r²SCAN predicts that substitutional bismuth on the silicon site in Ta4SiSe8 (space group No. 216) (1 in 4) has a substitution energy of -0.33 eV.
SevenNet-0 (machine-learned potential) predicts that substitutional indium on the silicon site in iron disilicide (space group No. 123) (1 in 16) has a substitution energy of 1.31 eV.
MS-PBEl predicts that substitutional gallium on the tin site (site 2 of 2) in CaPd12Sn3 (space group No. 123) (1 in 6) (remark: doubtful: it includes the strain energy of another functional's geometry) has a substitution energy of 0.33 eV.
vdW-DF-cx predicts that substitutional hafnium on the antimony site in BaSb2B2O7 (space group No. 155) (1 in 8) (remark: doubtful: it includes the strain energy of another functional's geometry) has a substitution energy of -3.76 eV.
HSE gives substitutional iron on the aluminum site in L10 manganese aluminum (1 in 16) (remark: doubtful: it includes the strain energy of another functional's geometry) a substitution energy of 0.36 eV.
r²SCAN predicts that substitutional silicon on the gallium site (12-fold site) in Y4PtGa12 (space group No. 229) (1 in 24) (remark: doubtful) has a substitution energy of 0.53 eV.
r²SCAN gives Li substituting for C in SiC2N4 (space group Pn-3m) (1 in 16) a substitution energy of 4.64 eV.
r²SCAN predicts that substitutional gallium on the cadmium site (site 2 of 2) in MgCd2Te3 (space group No. 9) (1 in 12) (remark: doubtful) has a substitution energy of 1.28 eV.
DFT-LDA gives Sc substituting for Ga (2-fold site) in FeGa3 (space group P42/mnm) (1 in 24) (remark: doubtful: it includes the strain energy of another functional's geometry) a substitution energy of -0.01 eV.
HSE gives substitutional molybdenum on the tungsten site in Nb4WC2N3 (space group No. 187) (1 in 4) a substitution energy of -0.02 eV.
HSE gives substitutional bismuth on the indium site in epsilon-indium sulfide (1 in 16) a substitution energy of 1.12 eV.
HSE predicts that substitutional indium on the palladium site in a sheet of PdGeS3 (1 in 4) (remark: doubtful: it includes the strain energy of another functional's geometry) has a substitution energy of 0.71 eV.
GGA-PBEsol predicts that substitutional tellurium on the aluminum site in 2H-copper aluminum oxide (space group No. 194) (1 in 8) has a substitution energy of 10.30 eV.
AM05 gives Ga substituting for B in Nb3B2 (space group P4/mbm) (1 in 12) (remark: doubtful: it includes the strain energy of another functional's geometry) a substitution energy of 1.72 eV.
HSE gives Au substituting for Rh in HfRh2Ga (space group P4/mmm) (1 in 16) a substitution energy of 2.48 eV.
PET-OMat-S (machine-learned potential) gives substitutional gold on the palladium site in PdSn4 (space group No. 12) (1 in 6) a substitution energy of 0.72 eV.